Simulation summary

La3Ni2N6 (I4/mmm) was studied in HSEsol (remark: not the ground state; doubtful), where its theoretical E_gap equals 0.00 eV. Cu3Al5 (C2/m) was studied in r2SCAN+D3(BJ), where its average DOS within approximately ±0.2 eV of the Fermi level equals 0.310 states/eV per atom. MnFeCo2Ni (Fmm2) was studied in vdW-DF2 (remark: doubtful: it includes the strain energy of another functional's geometry), where its enthalpy of formation equals 0.16 eV/atom. Within PET-OMat-S (machine-learned potential), tetragonal Al2FeHf2Ir2Mn (P-4m2) is found to have a K_0 of 189 GPa. Within DD-r2SCANH, In2Si2O7 (P21/c) is found to have a theoretical smallest direct gap of 6.236 eV. monoclinic AgPd (P2_1/m) was studied in PBEsol+DMFT, where its maximum PM-phase persistent d-shell moment equals 0.014 Bohr magnetons, its maximum instantaneous local moment of a d shell equals 0.563 Bohr magnetons and its quasiparticle mass enhancement equals 1.029. cubic Fe4ReY (F-43m) was studied in r2SCAN meta-GGA, where its enthalpy of formation equals 0.20 eV/atom. hexagonal Cd3S2Se (P6_3mc) (at 2 GPa) was studied in HSE06 hybrid DFT, where its strong-absorption edge at α = 10 × 10⁴ cm⁻¹ equals 3.514 eV, its reflectance R at λ = 589 nm equals 19.66 %, its index of refraction at 589 nm equals 2.585, its extinction coefficient κ (λ = 589 nm) equals 0.135, its index of refraction at 193 nm equals 2.439 and its extinction coefficient κ (λ = 193 nm) equals 1.333.